When cubic rubidium germanium bromide (Pm-3m, no. 221) is calculated with WC (remark: doubtful: the gap is so narrow that the bands may be inverted), the hole mass (harmonic mean over directions) is 0.025 m_e.
We ran LDA on cubic perovskite barium titanium oxide (under biaxial strain of -1.6% in the (001) plane) and found that its hole mass (harmonic mean over directions) is 1.082 m_e, its energy relative to the unstrained cell is 8.325 meV/atom and its mean in-plane stress, positive in tension is -6.941 GPa.